Computed values

compound	symmetry	functional	calculated smallest direct band-gap energy E_g,dir [eV]
orthorhombic VBaO3F	Pnma	HSE	4.61